First-principles data

formula, symmetry, method, ε′(633 nm), imaginary permittivity ε″ at 633 nm
LaMg₄Pd, Pmma, r²SCAN, -12, 17